Computed values

At the DFT-r2SCAN level, an O atom (bonded to 1 In and 3 Zn; 3.57 Å from the defect) at interstitial H (charge +1; as a hydroxyl; nearest metals Zn at 2.2 Å, Zn at 2.3 Å, Zn at 2.5 Å, Zn at 2.7 Å and Zn at 2.7 Å) in amorphous In-Zn-O with In:Zn = 1:3 (remark: not checked against measurements; a learned potential made the glass; without the cell's charged background, about 0.2 eV higher per unit of positive charge; with the core hole its sign may differ) shows a ΔEB(O 1s, initial state) with respect to the pristine-film O average of 0.58 eV and an initial-state ΔBE(O 1s) vs. the same atom without the defect of 0.07 eV.
At the one-shot HSE06 on r2SCAN+rVV10 orbitals and geometries level, a (001)-cut slab of θ-Al2O3 (C2/m) with 6 cationic layers and vacuum on both sides (indexing cell 11.8 × 2.9 × 5.6 Å, surface cell 2×1, H2O coverage per face: 5 per 34 Å²) (remark: the same calculation in r2SCAN+rVV10 missed its lab check) shows an adsorption energy per H2O relative to the bare film (negative if favorable) of -1.199 eV.
At the PBEsol ΔSCF on r2SCAN+rVV10 geometries level, a surface Ru atom (bonded to 6 Al and 4 Ru, and to 2 C of the adsorbate; 0.2 Å above the adsorbate-free surface's top heavy atom) beside intact adsorbed CoCp2 on bare (110) face of RuAl (adsorbate coverage of 1.00 per nm²) (remark: its lab check passed, but had no case like this; partly dissociated, with a bond stretched by over 18%; may be in another magnetic state; at best metastable, as a reacted form is lower) shows a ΔEB(Ru 3d5/2) relative to the substrate line of 0.32 eV.
According to DFT-r2SCAN, an O atom (bonded to 2 In and 1 Zn; to 2 In, 1 Ga and 1 Zn without the defect; 2.78 Å from the defect) at interstitial H (charge -1; as H on metal; nearest metals Ga at 1.7 Å, Zn at 1.7 Å, Ga at 2.4 Å, In at 2.9 Å and In at 2.9 Å) in a-In–Ga–Zn–O with cation ratio In:Ga:Zn = 3:2:1 (remark: not checked against measurements; a learned potential made the glass; usually not the lowest form at this charge; without the cell's charged background, about 0.2 eV higher per unit of positive charge; with the core hole its sign may differ) has a ΔEB(O 1s, initial state) with respect to the pristine-film O average of -0.20 eV and an initial-state ΔBE(O 1s) vs. the same atom without the defect of -0.15 eV.
At the transition-state theory on RPBE with r2SCAN+rVV10's prefactor level, isolated Ag(ads) on biaxially strained Ta(110) (ε = −3%, compressive) (remark: not checked against measurements) shows a single-path hopping rate in the most favorable direction at 25 °C of 2e+08 s⁻¹, a single-path hopping rate in the most favorable direction at 100 °C of 1.1e+09 s⁻¹, a single-path hopping rate in the most favorable direction at 250 °C of 8.1e+09 s⁻¹ and a single-path hopping rate in the most favorable direction at 400 °C of 2.4e+10 s⁻¹.
At the DFT-HSE06 level, Ga on In's site next to a vacancy of In in bixbyite In2O3 [Ia-3] (on the In site with 6 O neighbours at a mean 2.19 Å and the In site with 6 O neighbours at a mean 2.19 Å, net spin 0 μB at charge -1 and 1 μB at charge -2, in a metastable form at charge -1) (remark: a lower electronic state was found; one charge is never the lowest (negative U); one vibration describes it poorly; from an extrapolated curve; such values missed their lab check) shows a S (q = -2, from the q = -1 geometry) of 130.
According to harmonic transition-state theory on r2SCAN+rVV10//rev-vdW-DF2, IrF4(a) → IrF3(a) + F(a) on the Ir(100) facet (remark: the same calculation in rev-vdW-DF2 missed its lab check on barriers) has a log10 k_fwd (s⁻¹) at 200 °C of 8.9, a log10 k_fwd (s⁻¹) at 300 °C of 9.7, a log10 k_fwd (s⁻¹) at 400 °C of 10.2 and a lg(k_rev/s⁻¹) at 300 °C, site-normalised, unit coverages of 3.0.
At the DFT-r2SCAN level, V_C at the Si core of the vacancy-type Frank partial in silicon carbide (SiC) [P63mc, No. 186] (4H polytype, b = 1/4[0001], u = ⟨11-20⟩, stacking-fault plane (0001), lowest-energy core model found, linear defect density 1 per 12.3 Å) shows a distance r from the core center, most stable site, charge state 0 of 0.8 Å and an excess Voronoi volume of its most stable site in the clean dislocation core, for charge state 0 of 8.6 %.
At the DFT-r2SCAN level, InGaZnO4 (space group R3m) with 4% Sb substitution on the Zn sublattice (4.9×10²⁰ cm⁻³) (ordered uncharged dopants of point symmetry m, crystal with separate gallium and zinc layers, r2SCAN-optimized lattice of the undoped material, spin-orbit effects ignored) (remark: the same calculation in HSE06 missed its lab check) shows a Burstein–Moss shift of the undoped host at the same electron concentration in the rigid-band approximation of 0.794 eV, a rigid-band conductivity effective mass of the pure host at the same free-electron density of 0.354 m0 and an unscreened free-carrier plasma energy from rigid filling of the undoped host's conduction bands to the same electron concentration of 1.38 eV.
At the binary-encounter-Bethe (BEB) theory on G0W0 levels//ωB97X-D3(BJ) level, gaseous Ru(C4H6) (name: (butadiene)ruthenium) (remark: not checked against measurements) shows a total EI cross section (8 eV) of 0.622 Å², a total EI cross section (10 eV) of 2.06 Å², a total EI cross section (12 eV) of 3.76 Å², a total EI cross section (15 eV) of 6.45 Å², a total EI cross section (20 eV) of 10.6 Å² and a total EI cross section (30 eV) of 15.9 Å².
At the DFT-r2SCAN level, InGaZnO4 (space group R3m) with 4% W substitution on the Zn sublattice (4.9×10²⁰ cm⁻³) (Ga and Zn in separate layers, periodic neutral dopants, undoped r2SCAN lattice, site symmetry 3m, no SOC) (remark: not checked against measurements) shows a lowest min.-spin W d-level centroid in the CB, E − E_VBM of 4.22 eV, an E_min(W d, minority spin, CB) − E_VBM of 4.15 eV, an E_top(lowest minority-spin W d, CB) − E_VBM of 4.33 eV, a filling of the lowest minority-spin tungsten d level in the conduction band of 0.0 % and a W-projected weight of the lowest spin-minority W d state in the conduction band of 53 %.
At the DFT-r2SCAN level, polar orthorhombic (Pca21) Hf0.5Zr0.5O2 with Ga on 6.25% of the cation sites and P on 6.25% of the cation sites (zero stress, one Hf14Zr14Ga2P2O64 special quasirandom structure (SQS)) shows an average clamped static dielectric constant of 26.1, a static dielectric tensor component ε11 at fixed strain, with 1 along the long axis a of 20.3, a static relative permittivity εr along the b axis at constant strain of 25.5 and a static dielectric tensor component ε33 at fixed strain, with 3 along the polar axis c of 32.6.
At the r2SCAN+rVV10 on rev-vdW-DF2 geometries level, an ordered monolayer of the sulfonic acid C18H38O3S (R-SO3H → RSO3* + H*, R = octadecyl, H* on a surface anion) on clean (10-10) facet of AlN (surface density 4.32 molecules per nm², 2 in each cell) (remark: this kind of calculation missed its lab check; such changes were mostly too negative) shows a coating-induced work function change Δφ from the vacuum level shift under flat-band conditions of -0.68 eV.
At the HSE06 ΔSCF on r2SCAN+rVV10 geometries level, a C atom (bonded to 3 H and Al; one of 2 alike) of intact adsorbed AlMe2Cl on surface-fluorinated (-111)-oriented monoclinic HfO2 (fluorine areal density 18.3 nm⁻²) (adsorbate coverage of 0.76 per nm²) (remark: not checked against measurements; the surface is metastable, as it has a lower form; a bond of the surface opens) shows a C 1s XPS chemical shift vs. gas-phase Al(CH3)2Cl (its C bonded to 3 H and Al) of -1.04 eV.
At the DFT-r2SCAN level, interstitial H next to interstitial H in β-Si3N4 [P63/m] (net spin 1 μB at charge -1 and 0 μB at charge -2, in a metastable form at charge -1) (remark: one charge is never the lowest (negative U); the pair isn't bound at some charges; such energies were too low in their lab check) shows a photon energy of vertical emission on electron capture at charge -1, if radiative of 1.63 eV, a vertical optical ionization energy, electron to the conduction band, initial charge state -2 of 3.83 eV, a vertical emission energy for recombination of a valence band hole with the defect in charge state -2 of 1.16 eV and a vertical hole photoionization energy of the defect in charge state -1 of 3.36 eV.
According to DD-PBE0 on HSE06 geometries, the F_i-F_O complex in monoclinic zirconium oxide [P21/c, No. 14] (charge +1, spin 1/2, on the O site with 3 Zr at a mean 2.09 Å, about C1 symmetry, nucleus: O with 1 F at 2.09 Å and 3 Zr at 2.16 to 2.29 Å, with the most spin) has an isotropic ¹⁷O hyperfine constant A_iso of -45.1 MHz, a ¹⁷O anisotropic hfi parameter (A∥ − a)/2 of -120 MHz, an e²qQ/h for ¹⁷O of -12.3 MHz and a Voronoi atomic spin population ρ of 0.766 electrons.